Simulation summary

| crystal | space group | case | theory | result |
|---|---|---|---|---|
| TaSi3C4 | Cm | +1.5% biaxial strain in the (100) plane | PET-OMat-S (machine-learned potential) | energy relative to the unstrained cell 5.745 meV/atom; mean in-plane stress, positive in tension 5.610 GPa |
| W2MoO9 | Cmmm | -1.5% biaxial strain in the (010) plane | PET-OMat-S (machine-learned potential) | energy relative to the unstrained cell 9.996 meV/atom; mean in-plane stress, positive in tension -7.112 GPa |
| InAlN2 | P3m1 | +1% biaxial strain in the (0001) plane | SevenNet-0 (machine-learned potential) | energy relative to the unstrained cell 2.648 meV/atom; mean in-plane stress, positive in tension 3.138 GPa |
| W4S7Te | Cm | +1.6% uniaxial strain along [100] | PET-MAD-S 1.6+D3(BJ) (machine-learned potential) | energy relative to the unstrained cell 3.210 meV/atom; uniaxial stress, positive in tension 3.368 GPa |